Calculated properties

Ba$_{5}$Sb$_{3}$ in P6$_{3}$/mcm, neutral Ba-site vacancy (14-fold site), 32-atom cell, Sb-rich
functional: MS0
remark: doubtful: it includes the strain energy of another functional's geometry
defect formation enthalpy ΔH$_{f}$: -0.94 eV

Co$_{2}$GaY$_{2}$ in P4/mbm, neutral Co-on-Ga antisite defect, 30-atom cell, from the pure elements
functional: BEEF-vdW
remark: doubtful: it includes the strain energy of another functional's geometry
defect formation enthalpy ΔH$_{f}$: 1.48 eV

AgMg$_{5}$Sn$_{4}$ in P4/mmm, neutral H interstitial defect, 40-atom cell, from the pure elements
functional: r2SCAN+SOC
remark: doubtful: it includes the strain energy of another functional's geometry
defect formation enthalpy ΔH$_{f}$: 0.62 eV

Mo$_{2}$S$_{10}$Sn$_{2}$W in P1, neutral S-site vacancy (site 3 of 6), 30-atom cell, from the pure elements
functional: r2SCAN+rVV10
defect formation enthalpy ΔH$_{f}$: 1.45 eV

PdRhTi$_{4}$ in P4/mmm, neutral Rh-site vacancy, 54-atom cell, from the pure elements
functional: GGA-PBEsol
defect formation enthalpy ΔH$_{f}$: 2.69 eV

In$_{8}$S$_{2}$Se$_{5}$Te in P3m1, neutral In-site vacancy (site 7 of 8), 48-atom cell, from the pure elements
functional: mBEEF
remark: doubtful: it includes the strain energy of another functional's geometry
defect formation enthalpy ΔH$_{f}$: 2.90 eV

Ga$_{4}$MgO$_{8}$Zn in R3m, neutral O-site vacancy (next to 4 Ga), 28-atom cell, from the pure elements
functional: r2SCAN+rVV10
defect formation enthalpy ΔH$_{f}$: 5.61 eV

Mg$_{2}$Pd$_{8}$Pt$_{3}$ in P-1, neutral Pt-on-Pd antisite defect (next to 2 Mg, 8 Pd and 2 Pt), 26-atom cell, from the pure elements
functional: GGA-PBEsol
defect formation enthalpy ΔH$_{f}$: -0.02 eV

Ca5P3H in P63/mcm, neutral Ca vacancy (14-fold site), 36-atom cell, from the pure elements
functional: DFT-LDA
remark: doubtful: it includes the strain energy of another functional's geometry
defect formation enthalpy ΔH$_{f}$: 3.72 eV

SrPdF6 in R-3, neutral Pd interstitial, 32-atom cell, from the pure elements
functional: MACE-MPA-0 (machine-learned potential)
defect formation enthalpy ΔH$_{f}$: 0.94 eV

In2Ga2P3As in Amm2, neutral P vacancy (site 2 of 2), 32-atom cell, from the pure elements
functional: PET-OMat-S (machine-learned potential)
defect formation enthalpy ΔH$_{f}$: 2.17 eV

Al$_{2}$GeO$_{4}$ in Ama2, neutral Ge self-interstitial, 42-atom cell, from the pure elements
functional: HSE
defect formation enthalpy ΔH$_{f}$: 4.27 eV

Sc2GeSe4 in R3m, neutral Se vacancy (site 1 of 4), 28-atom cell, from the pure elements
functional: rVV10
defect formation enthalpy ΔH$_{f}$: 2.21 eV

Y3ScIn4 in P4/mmm, neutral Y vacancy (14-fold site), 32-atom cell, from the pure elements
functional: r²SCAN
defect formation enthalpy ΔH$_{f}$: 1.49 eV

Cl$_{6}$NaSbTl in P312, neutral O interstitial defect, 27-atom cell, from the pure elements
functional: r²SCAN
defect formation enthalpy ΔH$_{f}$: 0.02 eV

InNOZn in Pmc2$_{1}$, neutral In-site vacancy, 32-atom cell, from the pure elements
functional: r2SCAN+D3(BJ)
defect formation enthalpy ΔH$_{f}$: 5.89 eV

ClI$_{2}$Li$_{3}$ in Imm2, neutral Ar interstitial defect, 30-atom cell, from the pure elements
functional: HSE
defect formation enthalpy ΔH$_{f}$: 1.04 eV

Y4Rh3Pd in P4/mmm, neutral Rh-on-Pd antisite, 32-atom cell, from the pure elements
functional: optB88-vdW
remark: doubtful: it includes the strain energy of another functional's geometry
defect formation enthalpy ΔH$_{f}$: 0.09 eV

MoNb$_{2}$S$_{8}$Ta in Pmm2, neutral Mo-on-Nb antisite defect (site 2 of 2), 24-atom cell, from the pure elements
functional: r2SCAN+SOC
remark: doubtful: it includes the strain energy of another functional's geometry
defect formation enthalpy ΔH$_{f}$: 0.66 eV

CdZn2Se3, neutral Zn-on-Cd antisite in a sheet, 36-atom cell, from the pure elements
functional: HSE
remark: doubtful: it includes the strain energy of another functional's geometry
defect formation enthalpy ΔH$_{f}$: -0.42 eV

Sn2Ge11Si3 in Pm, neutral Si vacancy (next to 1 Ge, 1 Si and 2 Sn), 32-atom cell, from the pure elements
functional: GGA-PBEsol
remark: doubtful
defect formation enthalpy ΔH$_{f}$: 1.23 eV

Cr$_{3}$V in P4/mmm, neutral vanadium-site vacancy, 32-atom cell, V-rich
functional: r²SCAN
defect formation enthalpy ΔH$_{f}$: 4.23 eV

CaO$_{4}$Pd$_{2}$ in I4$_{1}$/a, neutral Ca-on-Pd antisite defect, 28-atom cell, from the pure elements
functional: MACE-MPA-0 (machine-learned potential)
defect formation enthalpy ΔH$_{f}$: -3.55 eV

AlB$_{8}$Ta$_{3}$ in P6/mmm, neutral O interstitial defect, 48-atom cell, from the pure elements
functional: MACE-MPA-0 (machine-learned potential)
defect formation enthalpy ΔH$_{f}$: -0.65 eV